r²SCAN+rVV10 gives NaNpCl5 (space group C2/c) a volume of 29.8 Å³/atom. r²SCAN gives Eu3RuO7 (space group Cmcm) a distance to the next valence band of its spin of 0.00 eV. r²SCAN+rVV10 predicts that Cs$_{2}$NbSe$_{2}$S (space group C2/m, No. 12) has a distance to the next valence band of 1.27 eV. r²SCAN gives Au$_{4}$AlSn (space group C2/m, No. 12) a states at Fermi level with spin-orbit coupling of 0.28 per eV per atom.